Calculated properties

crystal  space group  case  functional  remark  result  experiment
MnCo2Pt5  Cmmm  -  WC  -  DOS within ~0.2 eV of EF 1.026 states/eV per atom; spin polarization ratio near the Fermi energy -1.25 %; maximum site-projected spin moment 3.394 Bohr magnetons  -
ordered Zr₀.₅Ti₀.₅O₂  P4̄2₁m, No. 113  -1% [001] uniaxial strain  PET-OMat-S (machine-learned potential)  -  atomic volume 11.8 A^3/atom  -
CuPtIr₂  P4/mmm, No. 123  -  SevenNet-l3i5 (machine-learned potential)  -  B0 262 GPa  -
ordered In₀.₂₅Ga₀.₇₅P  P3m1, No. 156  -  r2SCAN+rVV10  -  formation energy per atom -0.43 eV atom⁻¹  -
Rh4PdSi2  R-3m  -  MACE-MPA-0 (machine-learned potential)  -  atomic volume 14.4 A^3/atom  -
PtSn₂HfTe₈  P2/m, No. 10  -  r2SCAN+D3(BJ)  -  atomic volume 31.1 A^3/atom  -
boron subarsenide (B₆As)  -  [0001]–[112̄0] shear strain: +2.25%  DFT (PBEsol)  -  εs 8.2  -
Ca2Ag2ZrSe4S  Cm  on the lattice of Sr2Ag2ZrSe4S  hybrid DFT (HSE06)  -  average nearest-neighbour interatomic distance 2.733 Å; Ca-site bond length averaged over the 7 nearest neighbours 3.149 Å  -
TaZr₅Si₄  P4/m, No. 83  under biaxial strain of +2.4% in the (001) plane  DFT (r2SCAN)  -  unit-cell parameter a 7.143 Å; length of lattice vector c 3.649 Å; theoretical density 6.684 g cm⁻³; average nearest-neighbour interatomic distance 2.659 Å; minimum first-shell distance around Si 2.496 Å; first-shell Si bond distance (max.) 2.861 Å  -
Hf2GeSiO8  P-4m2  +1.5% biaxial strain in the (001) plane, other dimensions held  DFT (PBEsol)  -  effective mass of electrons 0.58 m₀  -
anatase TiO2  I41/amd  -  hybrid DFT (HSE06)  -  computed lowest direct bandgap 4.051 eV; median optical transition energy E_med 8.053 eV  smallest direct gap 3.5 eV (anatase)
K2HfHF5  Amm2  at 8 GPa  B3PW91  -  computed lowest direct bandgap 7.450 eV; median optical transition energy E_med 14.69 eV  -
Ga₈YSr  C2/m, No. 12  -  DFT (PBEsol)  -  Y-site bond length averaged over the 16 nearest neighbours 3.330 Å  -
ZnCd₆S₂Se₅  R3m, No. 160  under biaxial strain of -2.4% in the (0001) plane  Stillinger-Weber (force field)  -  atomic volume 25.2 A^3/atom  -
Ta₂WS₄Se₂  P6̄m2, No. 187  under biaxial strain of -1.5% in the (0001) plane  r2SCAN+D3(BJ)  -  DOS within ~0.2 eV of EF 0.543 states/eV per atom; ΔE vs. the undeformed cell 7.790 meV per atom; mean biaxial stress (tension positive) -4.032 GPa  -
WC-type zirconium monotelluride  -  +3% [11̄00] uniaxial strain  AM05  doubtful: the average over energy may be far from the value at the Fermi level itself, and can even change the other way  DOS within ~0.2 eV of EF 0.171 states/eV per atom  -